Computed values

* freestanding (010)-oriented monoclinic Hf0.5Zr0.5O2 (P21/c) thin film with a thickness of 6 cation layers, Hf and Zr in alternate planes, with 2 × (O replaced by NH) on each face per 27 Å² cell: r2SCAN on r2SCAN+rVV10 geometries (remark: not checked against measurements; sensitive to the arrangement of H) unsigned vacuum potential jump ΔV_vac between opposite faces 0.01 eV
* freestanding (101)-oriented tetragonal HfO2 (P42/nmc) thin film with a thickness of 5 cation layers, indexed on a 3.6 × 3.6 × 5.2 Å cell, with 6 H2O taken up on each face per 45 Å² cell: LDA on r2SCAN+rVV10 geometries (remark: not checked against measurements; some molecules are loosely bound and turn easily; sensitive to the arrangement of H) unsigned vacuum potential jump ΔV_vac between opposite faces 0.01 eV
* unsupported slab model of β-Ga2O3(-201) built from 6 cation layers of the C2/m crystal, indexed on a 12.2 × 3.0 × 5.8 Å cell, 2×1 cell, with 6 H2O taken up on each face per 45 Å² cell: r2SCAN on r2SCAN+rVV10 geometries (remark: not checked against measurements; some molecules are loosely bound and turn easily; sensitive to the arrangement of H) unsigned vacuum potential jump ΔV_vac between opposite faces 0.01 eV
* a free-standing (211) film of 5 cation layers cut from antipolar orthorhombic (Pbca) ZrO2, indexed on a 10.1 × 5.3 × 5.1 Å cell, with 8 H2O taken up on each face per 91 Å² cell: LDA on r2SCAN+rVV10 geometries (remark: not checked against measurements; some molecules are loosely bound and turn easily; sensitive to the arrangement of H) unsigned vacuum potential jump ΔV_vac between opposite faces 0.00 eV
* anatase TiO2 (100) (bulk I41/amd, free-standing slab, 8 cation layers), 2×1 cell, with 4 × (O replaced by NH) on each face per 72 Å² cell: LDA on r2SCAN+rVV10 geometries (remark: not checked against measurements; sensitive to the arrangement of H) unsigned vacuum potential jump ΔV_vac between opposite faces 0.00 eV
* free-standing (01-11) film of 6 cation layers cut from hexagonal (P-3m1) La2O3, indexed on a 3.9 × 3.9 × 6.1 Å cell, 2×1 cell, with 1 NH3 taken up on each face per 55 Å² cell: PBEsol on r2SCAN+rVV10 geometries (remark: not checked against measurements; sensitive to the arrangement of H) unsigned vacuum potential jump ΔV_vac between opposite faces 0.00 eV